P4/nmm ZrS(001) on Immm CsS(011)
functional: r²SCAN+rVV10
shortest nearest-neighbor distance across the interface: 3.53 angstrom
interfacial dipole: 0.88 eV

cubic NdPt2(111) on an orthorhombic As2SO6(001) substrate
functional: r²SCAN+rVV10
shortest nearest-neighbor distance across the interface: 2.22 angstrom
interfacial dipole: -1.97 eV

cubic V3Sb(110) on an orthorhombic Sb2Se3(100) substrate
functional: r²SCAN+rVV10
shortest nearest-neighbor distance across the interface: 2.40 angstrom
interfacial dipole: -0.98 eV

orthorhombic ScGe2(010) on a tetragonal WO3(001) substrate
functional: r²SCAN+rVV10
shortest nearest-neighbor distance across the interface: 2.01 angstrom
interfacial dipole: -3.23 eV